Calculated properties

When the decomposition of surface-bound SiHF to surface-bound SiH and fluorine adatom on Mo(321) is calculated with rev-vdW-DF2 (remark: this method missed its lab check), the Ea from the adsorbed reactant is 0.41 eV. We ran rev-vdW-DF2 on the dissociation of adsorbed CHCO into adsorbed CHC and O on CH3C-precovered Rh(111) (6.0 CH3C per nm²) (periodic surface cell of 1.01 square nanometres) (remark: this method missed its lab check on clean surfaces' barriers) and found that its Ea from the adsorbed reactant is 2.39 eV, its Ea,rev (from separately adsorbed products) is 1.45 eV and its change in apparent activation energy relative to the clean surface, both measured from the gas phase is 0.55 eV. When Mo(NH2)Cl4* → MoCl4* + NH2* on the Mo/N-terminated β-Mo2N(001) surface is calculated with optB88-vdW//rev-vdW-DF2 (remark: the same calculation in rev-vdW-DF2 missed its lab check), the Ea from the adsorbed reactant is 0.82 eV. When the reaction MoOCl2* → MoCl2* + O* on Mo/Si-terminated tetragonal MoSi2(110) is calculated with rev-vdW-DF2 (remark: this method missed its lab check), the Ea from the adsorbed reactant is 0.79 eV.